DFT results

formula	symmetry	system	functional	remark	result
rearranged form of amorphous HfO2 with F, then modified (added HF: 6.7 per nm²)	-	recoil ejection of HfF5 from the surface, kick along the outward normal to the group HfF5 as a whole with ligands that it shared with its neighbours, which has 2 Hf-F and 3 F-Hf bonds to the surface and whose Hf lies 1.62 Å below the highest atom, 1.19 nm² cell at 0 K, one trajectory after a recoil of 12.83 eV	r2SCAN molecular dynamics	may be off, as the trajectory didn't conserve energy well; a learned potential made the glass	vertical displacement of HfF5 at 148.3 fs 3.51 Å; vertical displacement of HfF5 at 172.3 fs 4.00 Å; vertical displacement of HfF5 at 197.8 fs 4.52 Å; vertical displacement of HfF5 at 223.3 fs 5.03 Å; vertical displacement of HfF5 at 248.8 fs 5.53 Å; vertical displacement of HfF5 at 274.3 fs 6.02 Å
As vacancy near the pseudomorphic Al0.25Ga0.75As/GaAs(001) interface	-	9.2 Å into the GaAs from interface 1, at a site bonded to 4 Ga	HSE	one site in one model; the defect moves or rebonds away from this site; not converged with the cell's size; this method missed its lab check	ε(-1/-3) − E_VBM, GaAs 0.95 eV; E_CBM(GaAs) − ε(-1/-3) 0.30 eV; ε(-1/-3) − E_VBM, Al0.25Ga0.75As 1.09 eV; E_CBM(Al0.25Ga0.75As) − ε(-1/-3) 0.48 eV
hydroxylated (101) face of α-cristobalite SiO2 with 4.9 OH nm⁻² present as single silanols	-	band of the bend of OH bonded to Hf and Si (one mode per cell) at the reacting site before the step O-HfCl3* + H2 → O-HfHCl2* + HCl (earlier: HfCl4 binds at O-H and loses Cl as HCl), 1.6 nm² cell	GGA-PBEsol	not checked against measurements; rough, from few k-points	I_IR per cell (in-plane, x + y) 120 km/mol
carbon dangling bond back-bonded to three silicon atoms near the interface of SiO2 on the polar basal faces of 4H-SiC (model #2)	-	0.8 Å into the 4H-SiC from interface 2, the C face, (000-1), of 4H-SiC against SiO2, total charge 0, reaction: C• + H2 → C-H + H	HISS	one path at one site in one model; the start is hardly a minimum; the same calculation in HSE06 missed its lab check	E_a (forward) 0.06 eV; total-energy change from initial to final state -0.17 eV
amorphous gallium-zinc oxide (2:1 Ga:Zn)	-	O atom (bonded to 2 Ga and 1 Zn at 1.83 to 1.98 Å), defect-free, quenched sample 6	r2SCAN with semicore states	such values missed their lab check; a learned potential made the glass	¹⁷O quadrupole coupling C_Q (eQV_zz/h) 6.42 MHz
the aqueous cleavage of the Ga-N bond of Ga(OH)2(H2O)-NH2 (a cluster model of GaN) by acid hydrolysis with H3O⁺	-	3 further explicit waters, etchant at 1 mol/L, hydrolysis	r2SCAN-D4/SMD//B3LYP-D4	this method missed its lab check; the change with temperature is unreliable; the metal has fewer neighbors than in many solids, so may react far more easily than its film; the metal may hold too few waters; ωB97M-V's barriers on metals are below measured ones	log10(k_Eyring/s⁻¹) per bond at 80 °C with 1 mol/L etchant 5.3
InGaZnO4	P2/m	F on O's site next to interstitial F, with its cations ordered, on the O site with 2 Ga + 2 Zn neighbours at a mean 1.99 Å, net spin 2 μB at charge +2 and 1 μB at charge +1, in a metastable form at charge +1	HISS	such barriers missed their lab check, and real ones can be far lower	classical hole-capture energy barrier from the crossing of the configuration-coordinate curves, initial charge +1 0.10 eV
MgAl2O4 spinel	-	zirconium-on-aluminum substitution	r²SCAN	-	closest zirconium–oxygen distance, charge state 0 2.12 Å; off-center displacement of Zr (charge state 0) 0.01 Å; closest zirconium–oxygen distance, charge state -1 2.19 Å; off-center displacement of Zr (charge state -1) 0.08 Å
Ti substituting for Cu at the coincidence interface of Al-terminated θ-CuAl2(001) with Ti(0001)	-	most stable site, one solute atom per 1.08 nm², matched at 3:15 surface cells, rotated by 15°, Ti strained by 0.1% and -3.6%	r²SCAN	an idealized interface, with no sites tried inside the Ti; the partner has distorted; the host has moments that may be an artifact; the interface was relaxed in a higher electronic state	minimum Ti-Al distance from the solute 2.66 Å; minimum Ti-Ti distance from the solute 2.88 Å; minimum Ti-Cu distance from the solute 3.15 Å; Hirshfeld magnetic moment on the Ti solute atom 0.59 μ_B; Voronoi polyhedral volume of the Ti solute atom 18.0 Å3
bixbyite In2O3	#206	molybdenum-nitrogen pair (Mo_{In}–N_{O}), charge +1, spin 1/2, on the In site with 6 O at a mean 2.19 Å, about C1 symmetry, nucleus: In with 5 O at 2.16 to 2.19 Å and 1 N at 2.40 Å, 3.31 Å from the atom with the most spin	r2SCAN on HSE06 geometries	-	NQCC of ¹¹⁵In 169 MHz; Voronoi spin population of the atom 0.001 electrons
zinc-blende GaP	#216	oxygen-hydrogen pair (O_{P}–H_{i}), charge 0, C3v symmetry, atom: the defect's H, with 1 Ga as neighbours	r²SCAN	the cell may be too small	Einstein wavenumber ν̃_E in the stiffest direction with the remaining atoms held fixed 2121 cm^-1; single-atom vibrational frequency along the axis of intermediate stiffness with all other atoms frozen 435 cm^-1; ν̃_E (softest axis, all other atoms fixed) 431 cm^-1
N2 adsorbed on Mo(110) precovered with 1.1 PhMe per nm²	-	1.75 nm² cell	r2SCAN+rVV10//rev-vdW-DF2	the same calculation in rev-vdW-DF2 missed its lab check on clean surfaces; the clean surface's cell may differ in width	ΔΔE_ads vs. clean surface (positive = weaker binding) -0.03 eV